Simulation summary

intermetallic NbCo$_{3}$, (0001) thin film, about 14 Å thick, with rhodium in place of the outermost cobalt / DFT-r2SCAN / work function φ 5.22 eV
(010)-oriented intermetallic NbW$_{3}$Mo surface (space group Fmm2), 9.0 Å thick layer / DFT-PBEsol / work function φ 4.76 eV
(11$\bar{2}$0)-oriented Zr$_{4}$CSb$_{2}$As surface (space group P$\bar{3}$m1), 7.2 Å thick layer / DFT-PBEsol / work function φ 4.01 eV
(101)-oriented ordered Ta$_{0.1}$Nb$_{0.9}$ surface (space group P4/mmm), 6.4 Å thick layer / r²SCAN+D3(BJ) / work function φ 3.59 eV
RbCuF3, (100) film, about 12 Å thick, with Cl for the outermost F / DFT-r2SCAN / work function φ 6.92 eV
MgLaCu (space group P-62m), (10-10) surface, 6.6 Å film / EV93 / work function φ 2.47 eV
(10$\bar{1}$0)-oriented pentacopper silicide surface (space group P$\bar{6}$2m), 7.6 Å thick layer / DFT (LDA) / work function φ 4.82 eV
yttrium tungsten oxide YWO$_{4}$ (space group C2/c), (010) facet, 10.9 Å thick layer / DFT-r2SCAN / work function φ 3.45 eV
(110)-oriented half-Heusler ZrIrAs surface (space group F$\bar{4}$3m), 17.2 Å thick layer / DFT-PBEsol / work function φ 3.89 eV
(010)-oriented intermetallic Sr$_{2}$AgAl surface (space group P2$_{1}$/m), 7.0 Å thick layer / DFT (LDA) / work function φ 2.31 eV
niobium ditelluride (space group P$\bar{6}$m2), 2D slab, 1-layer / DFT-r2SCAN / work function φ 5.15 eV
chromium nitride Cr$_{3}$N$_{2}$, (0001) thin film, thickness t ≈ 7 Å / TM / work function φ 5.61 eV
(110)-oriented intermetallic Hf$_{5}$Pd$_{3}$ surface (space group P4/mmm), 6.9 Å thick layer / MVS / work function φ 3.85 eV
ruthenium monosulfide (space group P4/nmm), 2D slab, 4L / rVV10 / work function φ 4.85 eV
(100)-oriented intermetallic Hf$_{2}$Cu$_{2}$Ga surface (space group P4/mbm), 13.0 Å thick layer / HISS / work function φ 3.49 eV
Cr8N (space group P42/mnm), (100) surface, 12.4 Å film / DFT-r2SCAN / work function φ 4.86 eV
(100)-oriented intermetallic Ru$_{5}$Pt$_{4}$ surface (space group I4/mmm), 8.1 Å thick layer / DFT-PBEsol / work function φ 4.72 eV
Ba2ZnIn (space group Fm-3m), (110) surface, 11.6 Å film / AM05 / work function φ 1.37 eV
(010)-oriented sodium ozonide surface (space group Imm2), 13.5 Å thick layer / DFT-HSE06 / work function φ 5.77 eV
ruthenium zinc silicide RuZn$_{2}$Si, (10$\bar{1}$0) thin film, thickness t ≈ 10 Å (ordered-cell indices), Fe substitution at the outermost Ru sites / DFT-PBEsol / work function φ 4.23 eV
(110)-oriented intermetallic Mg$_{2}$YAg surface (space group F$\bar{4}$3m), 12.4 Å thick layer / r²SCAN+D3(BJ)+SOC / work function φ 3.50 eV
(10$\bar{1}$0)-oriented intermetallic Mg$_{3}$Ir$_{2}$RhGa$_{3}$ surface (space group P$\bar{6}$2m), 18.8 Å thick layer / DFT-r2SCAN / work function φ 4.21 eV
intermetallic TiAg$_{2}$Al, (110) thin film, about 8 Å thick, with tantalum in place of the outermost titanium / DFT-HSE06 / work function φ 4.47 eV
intermetallic Hf$_{2}$PtAu, (001) thin film, thickness t ≈ 13 Å (ordered-cell indices), Zr substitution at the outermost Hf sites / DFT-r2SCAN / work function φ 2.86 eV
(100)-oriented intermetallic Sr$_{2}$Pd$_{2}$Ag surface (space group P4/mbm), 14.8 Å thick layer / WC / work function φ 1.58 eV
VMo4 (space group R-3m), (0001) surface, 4.5 Å film / DFT-r2SCAN / work function φ 3.69 eV
(010)-oriented tantalum diarsenide surface (space group C2/m), 8.4 Å thick layer / DFT-HSE06 (remark: doubtful) / work function φ 4.71 eV
strontium platinum arsenide SrPtAs, (11$\bar{2}$0) thin film, ca. 11 Å thick, in the ordered crystal's own setting / DFT-HSE06 / work function φ 3.88 eV
BaCaF2 (space group R-3m), (10-10) surface, 7.5 Å film / PBEsol+D3 / work function φ 2.49 eV
intermetallic Sc$_{2}$ZnGa, (110) thin film, thickness t ≈ 9 Å / GAM / work function φ 3.79 eV
(100)-oriented intermetallic SrTaIr surface (space group P4/nmm), 4.5 Å thick layer / MVS / work function φ 2.28 eV
(101)-oriented intermetallic La$_{4}$YGa$_{5}$ surface (space group P4/mmm), 14.4 Å thick layer / SOGGA / work function φ 3.21 eV